Calculated properties

| Crystal | Space group | Functional | Result |
|---|---|---|---|
| VNaCs2O4 | Cmc21 | DFT (PBE) | density 3.83 g/cm3; energy relative to the most stable decomposition products 23 meV atom⁻¹; cohesion energy 4.71 eV per atom |
| ZnRbBr3 | Pm-3m | r2SCAN+rVV10 | density 4.59 g/cm3; energy relative to the most stable decomposition products 82 meV atom⁻¹; cohesion energy 2.75 eV per atom |
| LiCl·H2O | Pmm2 | r2SCAN+rVV10 | net spin moment 0.0 Bohr magnetons per atom |
| PtBiTeCl | Pca21 | hybrid DFT (HSE06) | calculated VBM–CBM gap 0.8 eV |
| Ni2LiSi2 | I4/mmm | DFT (r2SCAN) | atomic volume 13 Å3/atom |
| CrMo2B2H | P4/mbm | DFT (r2SCAN) | density 8.00 g/cm3; energy relative to the most stable decomposition products 89 meV atom⁻¹; cohesion energy 5.18 eV per atom; total DOS at the Fermi energy 0.33 per eV per atom |
| CaLi | Pm-3m | DFT (r2SCAN) | enthalpy of formation 0.0 eV per atom |
| K7As3 | R-3m | hybrid DFT (HSE06) | calculated VBM–CBM gap 0.3 eV |